formula; space group; case; method; remark; result
C3 Nb2 Ta1; No. 12; P replacing C (site 1 of 2), site fraction 1/18; HSE06; -; substitution energy 1.7 eV
As4 Cd1 Pb2 Zn1; No. 82; -; PET-MAD-S 1.6 (machine-learned potential); -; volume 28 Å³/atom
Au1 Ca1 Sc1 Se3; No. 11; K replacing Ca, site fraction 1/4; OFR2; -; theoretical gap between filled and empty levels 0.000 eV
Au1 Mg4 Sn1; No. 166; neutral O interstitial, pure-element reservoirs, 24-atom supercell; LAK; doubtful: it includes the strain energy of another functional's geometry; formation energy -3.2 eV
As2 Ga6 P3 Sb1; No. 8; S replacing As (site 2 of 2), site fraction 1/6; r²SCAN; doubtful; substitution energy 0.3 eV
Cu1 In3; No. 11; (0 1 0) facet, 3.9 Å thick film; HSEsol; doubtful: it includes the strain energy of another functional's geometry; surface energy 1.0 J/m2
Ba1 Cd2 Hg2 Sr1; No. 44; -; GGA-PBEsol; -; formation energy -0.4 eV/atom
ordered Hf0.5Zr2.5In2; No. 123; (1 1 0) facet, 4.4 Å thick film; r²SCAN; -; "mean distance to the nearest neighbour 3.074 Å; distance between the film's outermost nuclei 2.324 Å; shortest distance between two atoms 2.923 Å"
Hf4ZrCo5; P4/mmm; -; HISS; doubtful; "density of states within about 0.2 eV of the Fermi level 0.247 states/eV per atom; spin polarisation near the Fermi level 74.80 %"
As1 Au2 P1 Sr2; No. 187; neutral Au on the As site, pure-element reservoirs, 24-atom supercell; revTPSS; doubtful: it includes the strain energy of another functional's geometry; formation energy 1.5 eV
O2 Sr1 Tl2; No. 166; two-dimensional (2D) nanosheet, 1-layer; rVV10; -; electron affinity 3.0 eV
Li1 Na1 Ni1 O2; No. 156; -; HSE06; -; magnetic moment 0.4 μB/atom
In8 Ir1 La2; No. 65; Hf replacing La, site fraction 1/6; r²SCAN; -; "lattice constant a 6.630 Å; lattice constant b 6.667 Å; lattice constant c 12.27 Å; mean distance from the doped site to its 13 nearest neighbours 3.264 Å; change in volume per atom -2.320 %"
Co1 Rh1 Ru6 Sc8; No. 65; -; GGA-PBEsol; -; volume 16 Å³/atom
Sn4 Zn1; No. 68; (0 0 1) facet, 9.8 Å thick film; r²SCAN; -; "mean distance to the nearest neighbour 2.772 Å; distance between the film's outermost nuclei 8.693 Å; shortest distance between two atoms 2.678 Å"
Pt2GaSi; P21/m; (001) surface, 6.2 Å film; HSE06; -; theoretical band gap 0.0 eV
C4 Hf1 Si2 Ta1; No. 156; (11-20) facet, 6.5 Å thick film; GGA-PBEsol; -; ionization potential 4.0 eV
C2 Ti1 V2; -; thin (11-20)-oriented layer, ca. 7 Å thick, in the ordered crystal's own setting, outermost Ti sites occupied by Zr; GGA-PBEsol; -; "density of states within about 0.2 eV of the Fermi level 0.678 states/eV per atom; spin polarisation near the Fermi level 17.71 %; largest spin moment on one atom 0.371 μB"
NaAgGa2S4; I-4; neutral Ga vacancy (site 2 of 2), 32-atom cell; r²SCAN; -; "net spin moment of the cell 2.998 μB; largest spin moment on one atom 0.234 μB"
Cu2 O2 S2 Sr2 Zn1; No. 139; (1 0 0) facet, 6.0 Å thick film; r²SCAN; -; electron affinity 3.1 eV
Ba1 Br1 P1 Sr1; No. 160; (11-20) facet, 4.5 Å thick film; HSE06; -; surface energy 0.5 J/m2
Au3 Pd8; No. 12; (0 0 1) facet, 9.7 Å thick film; HSE06; -; density of states within about 0.2 eV of the Fermi level 0.935 states/eV per atom
Co1 Cu1; No. 166; -; PET-OMat-S (machine-learned potential); -; "elastic constant C44 55.64 GPa; Poisson's ratio (Hill average) 0.317; longitudinal speed of sound in a polycrystal 5.353 km/s; transverse speed of sound in a polycrystal 2.768 km/s; elastic Debye temperature 411.0 K"
Al4 Pt1 Ru1; No. 166; (11-20) facet, 6.2 Å thick film; r²SCAN; -; density of states within about 0.2 eV of the Fermi level 0.458 states/eV per atom